DFT results

amorphous Al₂O₃ with 7.2×10¹⁴ OH/cm², reaction O-[C4H12NSi]* + MoO2Br2 → O-MoOBr2(O[C4H12NSi])* at a full inhibitor layer of bis(dimethylamino)dimethylsilane (bound by SiMe2(NMe2)2 + H* → SiC4H12N* + C2H7N; 1.8 per nm²), 1.11 nm² cell, gas at 10 Pa
functional: transition-state theory on HSE06-D3(BJ)//r2SCAN+rVV10
remark: not checked against measurements; from a constrained structure, not a true saddle; one patch of a glass that a learned potential made; the product can fall back, so it assumes a further step that takes 1 s; the slab has a lower form; with estimated vibrations
log10(r_net / s⁻¹) per site at 250 °C, competing reactions neglected: -12.8
log10(r_net / s⁻¹) per site at 400 °C, competing reactions neglected: -9.5
log10(r_net / s⁻¹) per site at 550 °C, competing reactions neglected: -8.2